First-principles data

Formula & Case & Theory & Remark & Result \\
\hline
amorphous In-Zn oxide (In:Zn = 2:1) & In atom (bonded to 5 O; 2.97 Å from the defect) at interstitial H (charge -1; as H on metal; nearest metals Zn at 1.6 Å, Zn at 1.7 Å, In at 3.0 Å, Zn at 3.3 Å and In at 3.4 Å) & r2SCAN meta-GGA & such values missed their lab check, which had only other elements; a learned potential made the glass; usually not the lowest form at this charge & ¹¹⁵In quadrupolar coupling constant C_Q -234 MHz; electric field gradient asymmetry parameter 0.10 \\
amorphous indium gallium zinc oxide with an atomic ratio of In:Ga:Zn = 5:1:6 & In atom (with a share of the trapped electrons; neighbours O at 2.11, 2.13, 2.16 and 2.65 Å; nearest metal In at 2.78 Å; 4.52 Å from the defect) at interstitial H (charge -1; as a hydroxyl; nearest metals Zn at 2.4 Å, In at 2.6 Å, In at 2.8 Å, In at 2.9 Å and In at 3.1 Å) & HSE06 on r2SCAN geometries & such values missed their lab check, which had only other elements; a learned potential made the glass; metals trap two of the electrons, and in HSE06 such forms are almost never as stable as charge +1; includes a lasting rearrangement of the glass & ¹¹⁵In quadrupolar coupling constant C_Q 261 MHz; electric field gradient asymmetry parameter 0.72 \\
a-InGaZnO$_4$ (low density, 4.75 g/cc) & In atom (neighbours O at 2.05, 2.06, 2.07 and 2.11 Å; nearest metal Ga at 2.89 Å; 2.97 Å from the defect) at an O vacancy (charge +2; the missing O was bonded to 2 In and 2 Zn; nearest metals Zn at 1.9 Å, Zn at 2.3 Å, In at 2.3 Å, In at 3.0 Å and Zn at 3.3 Å) & HSE06 on r2SCAN geometries & such values missed their lab check, which had only other elements; a learned potential made the glass; the structure isn't a minimum in HSE06; includes a lasting rearrangement of the glass & ¹¹⁵In quadrupolar coupling constant C_Q 343 MHz; electric field gradient asymmetry parameter 0.83 \\
amorphous form of In$_2$O$_3$ & In atom (bonded to 6 O at 2.15 to 2.42 Å), quenched structure 4, no defects & HSE06 on r2SCAN geometries & such values missed their lab check, which had only other elements; a learned potential made the glass & ¹¹⁵In quadrupolar coupling constant C_Q 129 MHz \\
amorphous indium gallium zinc oxide with an atomic ratio of In:Ga:Zn = 1:1:4 & In atom (bonded to 5 O at 2.07 to 2.22 Å), quenched structure 2, no defects & LAK on r2SCAN geometries & such values missed their lab check, which had only other elements; a learned potential made the glass & ¹¹⁵In quadrupolar coupling constant C_Q 195 MHz \\
amorphous indium gallium zinc oxide with an atomic ratio of In:Ga:Zn = 4:1:1 & In atom (bonded to 5 O; 3.49 Å from the defect) at an O vacancy holding one H (charge +1; as H on metal; the missing O was bonded to 2 In, 1 Ga and 1 Zn; nearest metals In at 2.1 Å, Ga at 2.1 Å, In at 2.2 Å, Zn at 2.4 Å and Zn at 3.4 Å) & HSE06 on r2SCAN geometries & such values missed their lab check, which had only other elements; a learned potential made the glass & ¹¹⁵In quadrupolar coupling constant C_Q -201 MHz \\
amorphous In-Ga oxide (In:Ga = 1:5) & In atom (bonded to 6 O; 3.26 Å from the defect) at an O vacancy (charge +2; the missing O was bonded to 2 In and 2 Ga; nearest metals Ga at 2.0 Å, In at 2.4 Å, In at 3.0 Å, Ga at 3.1 Å and In at 3.3 Å) & HSE06 on r2SCAN geometries & such values missed their lab check, which had only other elements; a learned potential made the glass; includes a lasting rearrangement of the glass & ¹¹⁵In quadrupolar coupling constant C_Q -368 MHz \\
amorphous In-Ga-O with In:Ga = 1:2 & In atom (neighbours O at 2.13, 2.13, 2.20, 2.23 and 2.34 Å; H at 1.84 Å; nearest metal Ga at 3.03 Å; 1.84 Å from the defect) at interstitial H (charge -1; as H on metal; nearest metals In at 1.8 Å, Ga at 2.1 Å, Ga at 3.1 Å, Ga at 3.4 Å and Ga at 3.7 Å) & LAK on r2SCAN geometries & such values missed their lab check, which had only other elements; a learned potential made the glass; usually not the lowest form at this charge; the sign means little, as η is near 1 & ¹¹⁵In quadrupolar coupling constant C_Q 251 MHz; electric field gradient asymmetry parameter 0.90 \\
amorphous In-Ga oxide (In:Ga = 1:1) & In atom (bonded to 5 O at 2.08 to 2.19 Å), defect-free, quenched sample 1 & r2SCAN meta-GGA & such values missed their lab check, which had only other elements; a learned potential made the glass & ¹¹⁵In quadrupolar coupling constant C_Q 234 MHz; electric field gradient asymmetry parameter 0.33 \\
amorphous In-Ga-Zn oxide (In:Ga:Zn = 2:2:1) & In atom (bonded to 6 O at 2.08 to 2.61 Å), defect-free, quenched sample 8 & LAK on r2SCAN geometries & such values missed their lab check, which had only other elements; a learned potential made the glass & ¹¹⁵In quadrupolar coupling constant C_Q -203 MHz \\
amorphous indium gallium zinc oxide with an atomic ratio of In:Ga:Zn = 4:2:3 & In atom (neighbours O at 2.05, 2.16, 2.16, 2.21 and 2.38 Å; nearest metal Zn at 3.19 Å; 2.38 Å from the defect) at an O vacancy (charge +2; the missing O was bonded to 3 In and 1 Ga; nearest metals In at 2.0 Å, In at 2.4 Å, In at 2.7 Å, Ga at 2.9 Å and In at 3.2 Å) & r2SCAN meta-GGA & such values missed their lab check, which had only other elements; a learned potential made the glass; the sign means little, as η is near 1 & ¹¹⁵In quadrupolar coupling constant C_Q -277 MHz; electric field gradient asymmetry parameter 0.92 \\
amorphous In-Zn-O with In:Zn = 1:2 & In atom (bonded to 6 O; 3.59 Å from the defect) at an O vacancy holding two H (charge +2; as one H on metal and a hydroxyl; the missing O was bonded to 2 In and 2 Zn; nearest metals Zn at 2.0 Å, In at 2.1 Å, In at 2.6 Å, Zn at 3.0 Å and Zn at 3.0 Å) & HSE06 on r2SCAN geometries & such values missed their lab check, which had only other elements; a learned potential made the glass & ¹¹⁵In quadrupolar coupling constant C_Q 124 MHz \\
amorphous indium gallium zinc oxide with an atomic ratio of In:Ga:Zn = 5:1:3 & In atom (bonded to 6 O at 2.08 to 2.41 Å), quenched structure 1, no defects & HSE06 on r2SCAN geometries & such values missed their lab check, which had only other elements; a learned potential made the glass & ¹¹⁵In quadrupolar coupling constant C_Q 284 MHz \\
amorphous indium gallium zinc oxide with an atomic ratio of In:Ga:Zn = 10:1:1 & In atom (bonded to 5 O at 2.05 to 2.29 Å), quenched structure 3, no defects & r2SCAN with semicore states & such values missed their lab check, which had only other elements; a learned potential made the glass; the sign means little, as η is near 1 & ¹¹⁵In quadrupolar coupling constant C_Q 301 MHz \\
amorphous In-Ga-Zn oxide (In:Ga:Zn = 2:1:1) & In atom (bonded to 4 O and 2 H; to 6 O without the defect; 2.07 Å from the defect) at an O vacancy holding two H (charge 0; as two H on metals; the missing O was bonded to 2 In and 2 Zn; nearest metals Zn at 2.0 Å, In at 2.1 Å, In at 2.2 Å, Zn at 2.5 Å and Zn at 3.4 Å) & LAK on r2SCAN geometries & such values missed their lab check, which had only other elements; a learned potential made the glass; the sign means little, as η is near 1 & ¹¹⁵In quadrupolar coupling constant C_Q 291 MHz \\
amorphous In-Zn-O with In:Zn = 1:3 & In atom (bonded to 5 O; to 6 O without the defect; 2.53 Å from the defect) at an O vacancy holding one H (charge +1; as H on metal; the missing O was bonded to 2 In and 2 Zn; nearest metals In at 2.1 Å, Zn at 2.2 Å, In at 2.5 Å, Zn at 2.7 Å and Zn at 2.7 Å) & LAK on r2SCAN geometries & such values missed their lab check, which had only other elements; a learned potential made the glass & ¹¹⁵In quadrupolar coupling constant C_Q 140 MHz \\